First-principles data

With transition-state theory on rev-vdW-DF2//r2SCAN+rVV10, we obtain for the reaction O-[C3H9Si]* + Ru(acac)2(CO)2 → O-Ru(acac)(CO)2* + [C3H9Si]acac (Ru(acac)2(CO)2 = bis(acetylacetonato)dicarbonylruthenium) at a full inhibitor layer of (dimethylamino)trimethylsilane (bound by SiMe3(NMe2) + H* → SiC3H9* + C2H7N; 0.7 per nm²) on SiOCH, modeled as methylated amorphous SiO2 with 2.8 Si-CH3 and 1.4 OH per nm² (A = 1.45 nm², P = 10 Pa) (remark: not checked against measurements; one patch of a glass that a learned potential made; the slab may have a lower form; with estimated vibrations) a log10 of the rate constant from the adsorbed state in s⁻¹ at 250 °C of -21.5. Calculations on the reaction RuO4 → RuO4* (in which the surface's Si-N bond parts) at a full inhibitor layer of butyltrihydroxysilane (bound by Si(nBu)(OH)3 + NH2* → SiC4H11O3* + NH3; 3.4 per nm²) on amorphous Si3N4 with surface densities of 4.3 NH2 and 4.3 NH per nm² (A = 1.16 nm², P = 10 Pa) with transition-state theory on optB88-vdW//r2SCAN+rVV10 (remark: not checked against measurements; a structure isn't fully relaxed; from a constrained structure, not a true saddle; its edge-sharing tetrahedra may be unusually reactive; its electronic state is in doubt; one patch of a glass that a learned potential made; the slab has a lower form; with estimated vibrations) yield a log10 of the rate constant from the adsorbed state in s⁻¹ at 250 °C of -20.0.